Calculations on CsGaSe2 (space group C2, No. 5) with DFT-PBEsol yield a volume of 37.8 Å³/atom.

Calculations on KTlO2 (space group P-3m1, No. 164) with PBEsol+D3 yield a volume of 15.7 Å³/atom.

Calculations on Pb3CdSeTe3 (space group Amm2, No. 38) with r²SCAN+SOC yield a volume of 33.6 Å³/atom.

Calculations on WRuCoPd (space group Pmmm) with PET-OMat-S (machine-learned potential) yield a volume of 13.8 Å³/atom.

With PET-OMat-S (machine-learned potential), we obtain for W5Mo (space group P4/mmm, No. 123) a volume of 16.1 Å³/atom.

With Hartree-Fock, we obtain for Ga2SeS2 (space group Cm, No. 8) a volume of 28.1 Å³/atom.

Calculations on Sc6TeS12 (space group R-3, No. 148) with DFT (r2SCAN) yield a volume of 20.9 Å³/atom.

With DFT (r2SCAN), we obtain for BeGePAs (space group I212121, No. 24) a volume of 18.6 Å³/atom.